Computed values

| Compound | System | Theory | Remark | Thermochemical onset at 0 K [eV] |
|---|---|---|---|---|
| gas-phase ion-pair formation e⁻ + AsMe3 → AsMe2⁺ + CH3⁻ + e⁻ | - | PBE0-D3(BJ)//ωB97X-D3(BJ) | not checked against measurements | 10.62 |
| gas-phase dissociative electron attachment e⁻ + SnMeI2 → SnMeI⁻ + I | - | ωB97M-V//ωB97X-D3(BJ) | not checked against measurements | -0.04 |
| gas-phase ion-pair formation e⁻ + TiF2(NMe2) → TiF(NMe2)⁺ + F⁻ + e⁻ | - | r2SCAN-D4//ωB97X-D3(BJ) | not checked against measurements | 9.88 |
| gas-phase ion-pair formation e⁻ + HfCp(NH2)3 → Hf(NH2)3⁺ + Cp⁻ + e⁻ | - | PBE0-D3(BJ)//ωB97X-D3(BJ) | not checked against measurements | 8.26 |
| gas-phase dissociative electron attachment e⁻ + HfF4(NCMe) → HfF3(NCMe) + F⁻ | NCMe: acetonitrile | PBE0-D3(BJ)//ωB97X-D3(BJ) | not checked against measurements | 3.00 |
| gas-phase ion-pair formation e⁻ + SiH2(thf) → SiH(thf)⁺ + H⁻ + e⁻ | thf: tetrahydrofuran | ωB97M-V//ωB97X-D3(BJ) | not checked against measurements | 8.09 |
| gas-phase dissociative electron attachment e⁻ + Hf(OMe)4(OH2) → Hf(OMe)4⁻ + H2O | - | B2GP-PLYP-D3(BJ)//ωB97X-D3(BJ) | not checked against measurements | 1.24 |
| gas-phase dissociative ionization e⁻ + Ge(allyl)Me3 → Ge(allyl)Me2 + CH3⁺ + 2 e⁻ | - | PBE0-D3(BJ)//ωB97X-D3(BJ) | not checked against measurements | 13.30 |
| gas-phase ion-pair formation e⁻ + EtPO3H2 → CH3CHP(O)(OH)2⁺ (rearranged) + H⁻ + e⁻ | parent molecule: ethylphosphonic acid | ωB97M-V//ωB97X-D3(BJ) | not checked against measurements | 9.74 |
| the gas-phase dissociative electron attachment e⁻ + Sn(nBu)Cl2 → Sn(nBu)Cl⁻ + Cl | - | ωB97M-V//ωB97X-D3(BJ) | not checked against measurements | 1.36 |
| the gas-phase ion-pair formation e⁻ + SnHF → SnF⁺ + H⁻ + e⁻ | - | B2GP-PLYP-D3(BJ)//ωB97X-D3(BJ) | not checked against measurements | 9.16 |
| the gas-phase dissociative electron attachment e⁻ + FeF(CO)2 → Fe(CO)2⁻ + F | - | PBE0-D3(BJ)//ωB97X-D3(BJ) | not checked against measurements; a ground state's spin is unsure | 3.98 |
| the gas-phase dissociative ionization e⁻ + SnCl2(OiPr) → SnCl2 + OiPr⁺ (rearranged) + 2 e⁻ | - | PBE0-D3(BJ)//ωB97X-D3(BJ) | not checked against measurements | 7.00 |
| gas-phase dissociative ionization e⁻ + AlMe(NH2)2 → AlMe(NH2) + NH2⁺ + 2 e⁻ | - | ωB97M-V//ωB97X-D3(BJ) | not checked against measurements | 15.81 |
| the gas-phase dissociative electron attachment e⁻ + ReO2Me → ReO2⁻ + CH3 | - | ωB97M-V//ωB97X-D3(BJ) | not checked against measurements | 0.86 |
| Br⁻ formation from gaseous TaClBr by electron-induced ion-pair dissociation, leaving TaCl⁺ | - | CCSD(T)//ωB97X-D3(BJ) | not checked against measurements; a ground state's spin is unsure | 8.62 |
| gas-phase dissociative electron attachment e⁻ + SiMe(NHMe) → Si(NHMe) + CH3⁻ | - | B2GP-PLYP-D3(BJ)//ωB97X-D3(BJ) | not checked against measurements | 3.08 |
| the gas-phase dissociative electron attachment e⁻ + V(O)H → VO + H⁻ | - | B2GP-PLYP-D3(BJ)//ωB97X-D3(BJ) | not checked against measurements | 1.88 |
| the gas-phase dissociative ionization e⁻ + NiMe → Ni + CH3⁺ + 2 e⁻ | - | CCSD(T)//ωB97X-D3(BJ) | not checked against measurements | 12.41 |
| gas-phase reaction e + HfF3 → HfF2 + F⁺ + 2e | - | r2SCAN-D4//ωB97X-D3(BJ) | not checked against measurements; the spin-orbit correction may lower a closed shell slightly too much | 24.48 |
| dissociative electron attachment to gas-phase Sn(NH2)4 producing Sn(NH2)3⁻ and NH2 | - | r2SCAN-D4//ωB97X-D3(BJ) | not checked against measurements | 0.94 |
| the gas-phase dissociative ionization e⁻ + HtBu-amd → (CH3)2CNC(CH3)NHC(CH3)3 + CH3⁺ + 2 e⁻ | parent molecule: N,N'-di-tert-butylacetamidine | PBE0-D3(BJ)//ωB97X-D3(BJ) | - | 12.91 |
| gas-phase dissociative electron attachment e⁻ + AlMe2(NiPr2) → AlMe(NiPr2) + CH3⁻ | - | PBE0-D3(BJ)//ωB97X-D3(BJ) | not checked against measurements | 3.47 |
| gas-phase ion-pair formation e⁻ + MoOCl(NEtMe) → MoO(NEtMe)⁺ + Cl⁻ + e⁻ | - | ωB97M-V//ωB97X-D3(BJ) | not checked against measurements; a ground state's spin is unsure | 7.93 |
| dissociative attachment process e + SeCl(NCO) → Cl + Se(NCO)⁻ in the gas phase | - | r2SCAN-D4//ωB97X-D3(BJ) | not checked against measurements | 0.07 |
| electron-induced cleavage of a free GaCl3(NH3) molecule into neutral GaCl3, the NH3⁺ fragment ion and 2 outgoing electrons | - | ωB97M-V//ωB97X-D3(BJ) | not checked against measurements | 11.41 |
| gas-phase dissociative electron attachment e⁻ + MeCp → C5H4⁻ (SMILES [C]1C=CC=C1) + CH3 | parent molecule: methylcyclopentadienyl radical | B2GP-PLYP-D3(BJ)//ωB97X-D3(BJ) | not checked against measurements | 2.68 |
| dissociative attachment process e + SiH2Br → H + SiHBr⁻ in the gas phase | - | B2GP-PLYP-D3(BJ)//ωB97X-D3(BJ) | not checked against measurements | 1.23 |
| gas-phase dissociative electron attachment e⁻ + ZnEtI → ZnEt⁻ + I | - | B2GP-PLYP-D3(BJ)//ωB97X-D3(BJ) | not checked against measurements | 2.69 |
| gas-phase dissociative electron attachment e⁻ + Y(MeCp)3 → Y(MeCp)2 + MeCp⁻ | - | B2GP-PLYP-D3(BJ)//ωB97X-D3(BJ) | not checked against measurements | 2.54 |
| dissociative attachment process e + GeOCl → Cl + GeO⁻ in the gas phase | - | r2SCAN-D4//ωB97X-D3(BJ) | not checked against measurements | 1.31 |
| dissociative ionization of gas-phase RuH(CO) by electron impact to give Ru(CO)⁺ + H + 2e⁻ | - | ωB97M-V//ωB97X-D3(BJ) | not checked against measurements | 10.19 |